the chromium dioxide (100)/calcium sulfide (100) interface was studied in r²SCAN+rVV10 with HSE06 band edges (remark: this method failed a lab check: a barrier's change between two metals on one substrate), where its Schottky barrier height for electrons equals 2.95 eV and its Schottky barrier height for holes equals 0.447 eV.

Within r²SCAN+rVV10 with HSE06 band edges, the copper monotelluride (001)/calcium orthostannate (010) interface (remark: this method failed a lab check: a barrier's change between two metals on one substrate) is found to have a Schottky barrier height for electrons of 2.04 eV and a Schottky barrier height for holes of 2.44 eV.

Within r²SCAN+rVV10 with HSE06 band edges, the Nb₄AlC₃(0001)/cubic zinc sulfide (110) interface (remark: this method failed a lab check: a barrier's change between two metals on one substrate) is found to have a Schottky barrier height for electrons of 0.851 eV and a Schottky barrier height for holes of 2.55 eV.

the hafnium(10-10)/SrCaSn(101) interface, fit 2 was studied in r²SCAN+rVV10 with HSE06 band edges (remark: this method failed a lab check: a barrier's change between two metals on one substrate), where its Schottky barrier height for electrons equals 0.0938 eV and its Schottky barrier height for holes equals 0.525 eV.

the niobium digermanide (0001)/hexagonal molybdenum disulfide (0001) interface was studied in r²SCAN+rVV10 with HSE06 band edges (remark: this method failed a lab check: a barrier's change between two metals on one substrate), where its Schottky barrier height for electrons equals 0.427 eV and its Schottky barrier height for holes equals 1.02 eV.

the nickel(111)/lithium niobite (0001) interface was studied in r²SCAN+rVV10 with HSE06 band edges (remark: this method failed a lab check: a barrier's change between two metals on one substrate), where its Schottky barrier height for electrons equals 2.20 eV and its Schottky barrier height for holes equals 0.154 eV.

Within r²SCAN with hybrid band edges, gallium nitride covered by a-Al₀.₈Hf₀.₂O₀.₉₇N₀.₄₂ (remark: a learned potential made the glass; this method failed a lab check: barrier for electrons) is found to have a conduction band offset E_c(Al₀.₈Hf₀.₂O₀.₉₇N₀.₄₂) − E_c(GaN) of 1.69 eV.

Within r²SCAN+rVV10 with HSE06 band edges, the monoclinic molybdenum dioxide (10-1)/aluminum antimonide (110) interface (remark: this method failed a lab check: a barrier's change between two metals on one substrate) is found to have a Schottky barrier height for electrons of 0.956 eV and a Schottky barrier height for holes of 0.598 eV.